Calculated properties

Task: estimate the r2SCAN+rVV10 result for the (110) surface of Ta₂Co₂AlSb (space group No. 122) (8.2 Å thick layer) (remark: doubtful: it includes the strain energy of another functional's geometry).
Answer: surface formation energy 2.74 J m⁻²

Q: What does DFT (PBEsol) give for the (110) surface of Ti5Mn4Co (space group P4/mmm) (6.2 Å film) (remark: doubtful)?
A: The surface formation energy is 2.71 J m⁻².

Q: What does PET-MAD-S 1.6 (machine-learned potential) give for the (110) surface of Ru₂RhPt (space group No. 99) (5.7 Å thick layer)?
A: The surface formation energy is 2.76 J m⁻².

Task: estimate the DFT (PBEsol) result for the (0001) surface of Mg₄NiCu₂ (space group No. 166) (7.0 Å thick layer).
Answer: surface formation energy 0.90 J m⁻²

Q: What does DFT (PBEsol) give for the (001) surface of Au₂Ag₃ (space group No. 12) (4.5 Å thick layer)?
A: The surface formation energy is 1.23 J m⁻².

Q: What does hybrid DFT (HSE06) give for the (100) surface of Y3Pd2 (space group P4/mbm) (3.8 Å film) (remark: doubtful: it includes the strain energy of another functional's geometry)?
A: The surface formation energy is 1.23 J m⁻².

Task: estimate the DFT (r2SCAN) result for the (100) surface of LiO₃ (space group No. 44) (4.1 Å thick layer).
Answer: surface formation energy 0.42 J m⁻²

Q: What does PET-MAD-S 1.6 (machine-learned potential) give for the (100) surface of Ta₈Sn (space group No. 139) (9.8 Å thick layer)?
A: The surface formation energy is 3.16 J m⁻².

Q: What does DFT (r2SCAN) give for the (110) surface of Ta₈Ru (space group No. 139) (13.8 Å thick layer)?
A: The surface formation energy is 2.74 J m⁻².

Q: What does DFT (LDA) give for the (110) surface of defect wurtzite HC₂N₃ (11.6 Å thick layer) (remark: doubtful: it includes the strain energy of another functional's geometry)?
A: The surface formation energy is 0.67 J m⁻².

Q: What does DFT (r2SCAN) give for the (110) surface of Nb₃Cu₂ (space group No. 139) (9.2 Å thick layer)?
A: The surface formation energy is 2.04 J m⁻².

Task: estimate the PET-OMAD-S (machine-learned potential) result for the (110) surface of CaRhBi (space group Pnma) (7.9 Å film).
Answer: surface formation energy 0.98 J m⁻²